Simulation summary

## pristine (101) face of TiO₂ in the anatase structure, ordered monolayer of the sulfonic acid C12H26O3S (R-SO3H → RSO3* + H*, R = dodecyl, H* on a surface anion), molecules packed at 3.45 per nm², 2 to a cell
rev-vdW-DF2 results
remark: this kind of calculation missed its lab check; such tilts were far too large
mean polar angle of the tail axes w.r.t. the surface normal: 51.5 °

## Cu(100) (clean surface), ordered monolayer of the phosphonic acid C6H7O3P (R-PO(OH)2 → RPO3H* + ½ H2, R = phenyl), molecules packed at 5.26 per nm², 2 to a cell
rev-vdW-DF2 results
remark: this kind of calculation missed its lab check; such tilts were far too large; a proton has passed between the heads, so the equation gives their average form
mean polar angle of the tail axes w.r.t. the surface normal: 7 °

## α-quartz SiO2(0001) with 9.7 geminal silanols per nm², ordered monolayer of the aminosilane C22H49NSi (O-H* + R-SiMe2(NMe2) → O-SiMe2R* + HNMe2, R = octadecyl), 2.44 molecules per nm², 2 per cell
rev-vdW-DF2 results
remark: this kind of calculation missed its lab check; such tilts were far too large
mean polar angle of the tail axes w.r.t. the surface normal: 63.5 °

## clean α-Al₂O₃(0001) surface, ordered monolayer of the thiol C12H10S (R-SH → RS* + H*, R = biphenyl-4-yl, H* on a surface anion), molecules packed at 5.11 per nm², 2 to a cell
rev-vdW-DF2 results
remark: this kind of calculation missed its lab check; such tilts were far too large
mean polar angle of the tail axes w.r.t. the surface normal: 19 °

## H–Si(111) (one H on each surface Si), ordered monolayer of the alkene C8H8 (Si-H* + R-CH=CH2 → Si-CH2CH2R*, R = phenyl), molecules packed at 3.91 per nm², 2 to a cell
rev-vdW-DF2 results
remark: this kind of calculation missed its lab check; such tilts were far too large
mean polar angle of the tail axes w.r.t. the surface normal: 20.5 °

## bare monoclinic HfO2(001), ordered monolayer of the phosphonic acid C12H27O3P (R-PO(OH)2 → RPO3H* + H*, R = dodecyl, H* on a surface anion), 2.53 molecules per nm², 2 per cell
rev-vdW-DF2 results
remark: this kind of calculation missed its lab check; such tilts were far too large; protons moved, so the layer isn't quite the equation's product; includes a rearrangement of the surface
mean polar angle of the tail axes w.r.t. the surface normal: 62.5 °

## bare Cu2O(111), ordered monolayer of the thiol C6H6S (R-SH → RS* + H*, R = phenyl, H* on a surface anion), 4.84 molecules per nm², 3 per cell
rev-vdW-DF2 results
remark: this kind of calculation missed its lab check; such tilts were far too large; a non-stoichiometric surface may be more stable; the molecules pull a cation off the surface, and may etch it
mean polar angle of the tail axes w.r.t. the surface normal: 30.7 °

## bare monoclinic ZrO2(-111), ordered monolayer of the carboxylic acid C7H6O2 (R-COOH → RCOO* + H*, R = phenyl, H* on a surface anion), 4.51 molecules per nm², 2 per cell
rev-vdW-DF2 results
remark: this kind of calculation missed its lab check; such tilts were far too large
mean polar angle of the tail axes w.r.t. the surface normal: 18 °

## Ag(111) (clean surface), ordered monolayer of the phosphonic acid C8H19O3P (R-PO(OH)2 → RPO3H* + ½ H2, R = octyl), molecules packed at 3.97 per nm², 2 to a cell
rev-vdW-DF2 results
remark: this kind of calculation missed its lab check; such tilts were far too large
mean polar angle of the tail axes w.r.t. the surface normal: 45 °

## uncoated TiN(100) substrate, ordered monolayer of the carboxylic acid C5H10O2 (R-COOH → RCOO* + ½ H2, R = butyl), molecules packed at 3.2 per nm², 2 to a cell
rev-vdW-DF2 results
remark: this kind of calculation missed its lab check; such tilts were far too large
mean polar angle of the tail axes w.r.t. the surface normal: 88.5 °

## bare monoclinic WO3(001), ordered monolayer of the sulfonic acid C10H5F17O3S (R-SO3H → RSO3* + H*, R = 1H,1H,2H,2H-perfluorodecyl, H* on a surface anion), 3.69 molecules per nm², 2 per cell
rev-vdW-DF2 results
remark: this kind of calculation missed its lab check; such tilts were far too large; protons moved, so the layer isn't quite the equation's product
mean polar angle of the tail axes w.r.t. the surface normal: 17 °

## bare W(110), ordered monolayer of the phosphonic acid C11H25O3P (R-PO(OH)2 → RPO3H* + ½ H2, R = undecyl), 4.04 molecules per nm², 2 per cell
rev-vdW-DF2 results
remark: this kind of calculation missed its lab check; such tilts were far too large
mean polar angle of the tail axes w.r.t. the surface normal: 44 °

## uncoated GaN(101̄0) substrate, ordered monolayer of the thiol C18H38S (R-SH → RS* + H*, R = octadecyl, H* on a surface anion), molecules packed at 4.06 per nm², 2 to a cell
rev-vdW-DF2 results
remark: this kind of calculation missed its lab check; such tilts were far too large
mean polar angle of the tail axes w.r.t. the surface normal: 46 °